{"compound": "H-covered Ge(110)", "system": "reaction Si2H6(g) + H* → Si2H5* + H2(g) (exchange with a surface group; the molecule's Si atom gives one of its own H atoms to the leaving group, and takes the surface's) at a surface Ge atom, 1.36 nm² cell", "method": "transition-state theory on r2SCAN+rVV10", "remark": "not checked against measurements", "log₁₀ of the rate of crossing the barrier from the gas, per free site, in s⁻¹, at p = 1 Torr and T = 300 °C": -12.8, "log₁₀ of the rate of crossing the barrier from the gas, per free site, in s⁻¹, at p = 1 Torr and T = 400 °C": -10.3, "log₁₀ of the rate of crossing the barrier from the gas, per free site, in s⁻¹, at p = 1 Torr and T = 500 °C": -8.4, "log10[k(300 °C)/s⁻¹], starting from the adsorbed state": -4.6, "log10[k(400 °C)/s⁻¹], starting from the adsorbed state": -1.9}
{"compound": "OH-terminated α-cristobalite SiO2(101) with 4.9 OH nm⁻² as single silanols", "system": "reaction O-SiMe2Cl* + H2O → O-SiMe2(OH)* + HCl (co-reactant's ligand exchange; following O-H* + SiMe2Cl2 → O-SiMe2Cl* + HCl; the grafted Si is bonded to one O of the surface), 1.63 nm² cell", "method": "transition-state theory on RPBE//r2SCAN+rVV10", "remark": "r2SCAN+rVV10 missed its lab check on barriers; a higher saddle may lie on the way", "base-10 logarithm of the forward reaction rate (s⁻¹ per vacant site) for the gaseous reactant at 1 Torr and 100 °C": -12.8, "base-10 logarithm of the forward reaction rate (s⁻¹ per vacant site) for the gaseous reactant at 1 Torr and 200 °C": -10.0, "base-10 logarithm of the forward reaction rate (s⁻¹ per vacant site) for the gaseous reactant at 1 Torr and 300 °C": -8.2, "base-10 logarithm of the forward reaction rate (s⁻¹ per vacant site) for the gaseous reactant at 1 Torr and 400 °C": -6.8, "base-10 log of the elementary-step rate constant, in s⁻¹, from the adsorbed initial state at 100 °C": -6.1, "base-10 log of the elementary-step rate constant, in s⁻¹, from the adsorbed initial state at 200 °C": -2.5}
{"compound": "otherwise clean GaAs(001)-β2(2×4)", "system": "reaction AsH3(g) + CH3* → AsH2* + CH4(g) (exchange with a surface group; the molecule's H atom bonds to the surface group's C atom, and the rest of the molecule stays on the surface) at a surface Ga atom at the trench's edge, a neighbouring As bears H, 2.55 nm² cell", "method": "transition-state theory on ωB97M-V//r2SCAN+rVV10", "remark": "not checked against measurements", "log₁₀ of the rate of crossing the barrier from the gas, per free site, in s⁻¹, at p = 1 Torr and T = 400 °C": -4.3, "log₁₀ of the rate of crossing the barrier from the gas, per free site, in s⁻¹, at p = 1 Torr and T = 550 °C": -3.1, "log₁₀ of the rate of crossing the barrier from the gas, per free site, in s⁻¹, at p = 1 Torr and T = 700 °C": -2.2, "log10[k(400 °C)/s⁻¹], starting from the adsorbed state": 1.6, "log10[k(550 °C)/s⁻¹], starting from the adsorbed state": 3.5, "log10[k(700 °C)/s⁻¹], starting from the adsorbed state": 4.8}
{"compound": "(0001) surface of β-Si3N4 terminated by F (6.0 nm⁻²) and NH (6.0 nm⁻²)", "system": "etch step (*N)2SiF2 + CHF3(g) → (*N)SiF3 + *N(CHF2) (CHF3 breaking the Si-N back bond; once the site has reacted with 1 HF; the site also has a dative bond to *NH2), 1.50 nm² cell", "method": "transition-state theory on RPBE//r2SCAN+rVV10", "remark": "r2SCAN+rVV10 missed its lab check on barriers", "base-10 logarithm of the reaction rate in s⁻¹ per unoccupied site, starting from the gaseous reactant at 1 Torr and 25 °C": -53.6, "base-10 logarithm of the reaction rate in s⁻¹ per unoccupied site, starting from the gaseous reactant at 1 Torr and 250 °C": -30.1, "base-10 logarithm of the reaction rate in s⁻¹ per unoccupied site, starting from the gaseous reactant at 1 Torr and 600 °C": -17.4}
{"compound": "aminated monoclinic HfO2(001), with 3.8 bridging NH2 and 3.8 bridging OH per nm²", "system": "reaction N-H* + AlMe3 → N-AlMe2* + CH4 (first ligand exchange), 1.06 nm² cell", "method": "transition-state theory on HSE06-D3(BJ)//r2SCAN+rVV10", "remark": "r2SCAN+rVV10 missed its lab check on barriers", "base-10 logarithm of the forward reaction rate (s⁻¹ per vacant site) for the gaseous reactant at 1 Torr and 400 °C": 4.2, "base-10 log of the elementary-step rate constant, in s⁻¹, from the adsorbed initial state at 100 °C": -1.0, "base-10 log of the elementary-step rate constant, in s⁻¹, from the adsorbed initial state at 200 °C": 1.9, "base-10 log of the elementary-step rate constant, in s⁻¹, from the adsorbed initial state at 300 °C": 3.8, "base-10 log of the elementary-step rate constant, in s⁻¹, from the adsorbed initial state at 400 °C": 5.2}